{"formula": "CH3CCHCCH3/CoSi(100) with mixed Co/Si termination", "xc": "RPBE//rev-vdW-DF2", "remark": "the same calculation in rev-vdW-DF2 missed its lab check", "E_f (vs. CH4(g), H2(g)) [eV]": 6.25}
{"formula": "nitrogen incorporated in place of oxygen in an amorphous oxide of In, Ga and Zn in the atomic ratio 2:2:1", "case": "O site coordinated by one Ga (1.93 Å), two In (2.09, 2.15 Å) and one Zn (2.15 Å) in the pristine host, Fermi level at CBM, relative to ½N2 and ½O2", "xc": "HSE06 (relaxed in HSE06)", "remark": "a learned potential made the glass; not checked against measurements, and a related check on crystals missed; one site in one model", "defect formation energy, q = +1 [eV]": 5.78, "defect formation energy, q = 0 [eV]": 4.92, "defect formation energy, q = -1 [eV]": 4.14}
{"formula": "interstitial fluorine in amorphous indium zinc oxide (In:Zn = 1:3)", "case": "fluoride when the charge is -1, F bridging Zn, In and In at 2.00, 2.36 and 2.47 Å respectively, Fermi level at the CB minimum, chemical potential set by ½F2", "xc": "HSE06 (relaxed in HSE06)", "remark": "a learned potential made the glass; not checked against measurements; one site in one model", "defect formation energy, q = -1 [eV]": -2.82}
{"formula": "adsorbed cyclic CCCH2CH2CHCHCHCH2 on the IrAl(110) surface exposing both Al and Ir", "xc": "RPBE//rev-vdW-DF2", "remark": "the same calculation in rev-vdW-DF2 missed its lab check", "E_f (vs. CH4(g), H2(g)) [eV]": 10.11}
{"formula": "c-[C(C(CH)(CH2))CCHC(CH2)CHCH] adsorbed on Ru(10-15)", "xc": "rev-vdW-DF2", "remark": "this method missed its lab check", "E_f (vs. CH4(g), H2(g)) [eV]": 7.20}
{"formula": "CH2C(O)O adsorbed on the Ni(111) surface", "xc": "optB88-vdW//rev-vdW-DF2", "remark": "the same calculation in rev-vdW-DF2 missed its lab check", "E_form (ref. CH4(g), H2O(g), H2(g)) [eV]": 2.43}
{"formula": "SiClN(CH3)2 bound to the silicon-terminated (10-11) face of hexagonal-phase MoSi2", "xc": "optB88-vdW//rev-vdW-DF2", "remark": "the same calculation in rev-vdW-DF2 missed its lab check", "formation energy against CH4(g), NH3(g), SiH4(g), HCl(g) and H2(g) [eV]": -0.85}
{"formula": "substitutional fluorine impurity (F_O) in an amorphous oxide of Ga and Zn in the atomic ratio 1:2", "case": "O site with original O–Zn bond lengths of 1.90, 1.92, 1.95 and 2.04 Å, E_F at the CBM, referenced to ½F2 and ½O2", "xc": "DD-PBE0", "remark": "a learned potential made the glass; not checked against measurements; one site in one model; the ion has left its site, so it's more like an interstitial near a neutral vacancy", "defect formation energy, q = -1 [eV]": -0.45}
{"formula": "amorphous indium gallium zinc oxide (In:Ga:Zn = 1:4:1 in atomic ratio) with interstitial oxygen", "case": "at a site where it rests at charge 0 as a peroxide ion, with O bonded to Ga at 1.96 Å, In at 2.28 Å, and O bonded to Ga at 1.97 Å, Ga at 2.11 Å, Fermi level at the conduction band minimum, against ½O2", "xc": "HISS", "remark": "a learned potential made the glass; not checked against measurements, and a related check on crystals missed; a single hole may be bound too weakly; one site in one model", "defect formation energy, q = -1 [eV]": 0.02}
{"formula": "F at an interstitial site in a-InGaZnO4", "case": "fluoride site in the -1 state, F–cation distances 1.91 Å (Ga) and 2.09 Å (Zn), E_F at the CB edge, ref. ½F2", "xc": "r2SCAN meta-GGA", "remark": "a learned potential made the glass; not checked against measurements; one site in one model", "defect formation energy, q = -1 [eV]": -3.25}
{"formula": "O-vacancy defect near the interface of an amorphous HfO2 film on amorphous InGa3Zn2O8", "case": "interface 2, depth 1.7 Å into a-InGa3Zn2O8, CN(Ga) = 2, CN(In) = 1, CN(Zn) = 1, Fermi energy at the a-InGa3Zn2O8 VBM, molecular O2 as reference", "xc": "HISS", "remark": "one site in one model; not converged with the cell's size; not checked against measurements", "formation energy (q = +1) [eV]": 1.08}
{"formula": "O-vacancy defect near the interface of an amorphous La2O3 film on amorphous HfO2", "case": "3.5 Å into the amorphous La2O3 from interface 2, site bonded to 4 La, E_F at the VBM of amorphous La2O3, vs. O2 molecules", "xc": "HSE06 hybrid DFT", "remark": "one site in one model; a lower electronic state wasn't relaxed; includes a wider rearrangement of the stack; not converged with the cell's size; not checked against measurements", "formation energy (q = 0) [eV]": 6.10}
{"formula": "oxygen vacancy in amorphous In–Ga–O (In:Ga = 1:2)", "case": "O environment 1In + 2Ga, 12-site mean, E_F at the conduction band edge, with respect to ½O2", "xc": "HSE06 hybrid DFT", "remark": "a learned potential made the glass; not checked against measurements", "defect formation energy, q = +2 [eV]": 3.57}
{"formula": "RhCl adsorbed on the Rh(111) surface precovered with 3.0 × 10^14 Cl atoms/cm²", "case": "slab cell with a surface area of 1.01 nm²", "xc": "RPBE//rev-vdW-DF2", "remark": "the same calculation in rev-vdW-DF2 missed its lab check on clean surfaces", "formation energy relative to Rh(s), HCl(g) and H2(g) [eV]": 0.62, "E_ads − E_ads(clean surface), positive if weaker [eV]": 0.08}
{"formula": "fluorine incorporated in place of oxygen in an amorphous oxide of In, Ga and Zn in the atomic ratio 1:3:6", "case": "site mean, E_F set to the CBM, μ values = ½E(F2) and ½E(O2)", "xc": "r2SCAN meta-GGA", "remark": "a learned potential made the glass; not checked against measurements", "defect formation energy, q = +1 [eV]": -0.75}
{"formula": "O vacancy near the (0001)-oriented 4H-SiC/Al2O3 interface", "case": "3.4 Å into the amorphous Al2O3 from interface 1, the Si face, (0001), of 4H-SiC against Al2O3, at a site bonded to 3 Al, Fermi level at the VBM of 4H-SiC, against O2 molecules", "xc": "HISS", "remark": "one site in one model; not checked against measurements", "formation energy (q = 0) [eV]": 7.25}
{"formula": "Al(C2H5)I adsorbate on γ-phase TiAl(110) with Al termination", "xc": "r2SCAN+rVV10//rev-vdW-DF2", "remark": "the same calculation in rev-vdW-DF2 missed its lab check; some starts fell apart, so it may be short-lived; the slab's lower magnetic state isn't used", "formation energy w.r.t. Al(s) + CH4(g) + HI(g) + H2(g) [eV]": -1.04}
{"formula": "Ga on Hf's site near the interface of amorphous HfO2 on amorphous InGaZn4O7", "case": "6.1 Å into the amorphous HfO2 from interface 1, at a site bonded to 7 O, Fermi level at the VBM of amorphous InGaZn4O7, against α-Ga and hcp Hf", "xc": "r2SCAN meta-GGA", "remark": "one site in one model; not checked against measurements", "formation energy (q = 0) [eV]": 7.23, "formation energy (q = -1) [eV]": 7.65}
{"formula": "atomic Mo adsorbed on Mo(110) precovered with 4.5 CN per nm²", "case": "slab cell with a surface area of 1.12 nm²", "xc": "RPBE//rev-vdW-DF2", "remark": "the same calculation in rev-vdW-DF2 missed its lab check on clean surfaces", "formation energy with solid elemental Mo as reference [eV]": 0.47, "E_ads − E_ads(clean surface), positive if weaker [eV]": -0.52}
{"formula": "SiIN(CH3)2 adsorbed on Si-terminated NbSi2(10-12)", "xc": "RPBE//rev-vdW-DF2", "remark": "the same calculation in rev-vdW-DF2 missed its lab check", "formation energy against CH4(g), NH3(g), SiH4(g), HI(g) and H2(g) [eV]": 0.97}
{"formula": "TaHCp adsorbed on Si-terminated TaSi2(10-12)", "xc": "rev-vdW-DF2", "remark": "this method missed its lab check", "formation energy relative to Ta(s), CH4(g) and H2(g) [eV]": 3.14}
{"formula": "amorphous indium gallium zinc oxide (In:Ga:Zn = 10:1:1 in atomic ratio) with interstitial oxygen", "case": "mean over 5 sites with 3 In around the defect's anion, Fermi level at the conduction band minimum, against ½O2", "xc": "HSE06 hybrid DFT", "remark": "a learned potential made the glass; not checked against measurements, and a related check on crystals missed", "defect formation energy, q = -2 [eV]": 0.09}
{"formula": "an N vacancy near the interface of SiO2 on GaN(1-100)", "case": "0.6 Å into the GaN from interface 2, at a site bonded to 3 Ga + 1 Si, Fermi level at the VBM of GaN, against N2 molecules", "xc": "HSE06 hybrid DFT", "remark": "one site in one model; not checked against measurements", "formation energy (q = -1) [eV]": 6.95}
{"formula": "O* on Ir(111) with 7.8 pre-adsorbed O* per nm²", "case": "slab cell with a surface area of 1.03 nm²", "xc": "rev-vdW-DF2", "remark": "this method missed its lab check on clean surfaces", "E_f (vs. H2O(g), H2(g)) [eV]": 1.44, "E_ads − E_ads(clean surface), positive if weaker [eV]": 1.00}